r2SCAN predicts that BeFe5O8 (space group F-43m) has a highest spin moment of any atom of 3.980 Bohr magnetons.